Within r2SCAN, CaPb$_4$Te$_2$Se$_3$ in Cm is found to have a ΔE$_{mix}$ vs. I4/m CaPb$_4$Te$_5$ and I4/m CaPb$_4$Se$_5$ of 22.07 meV atom⁻¹.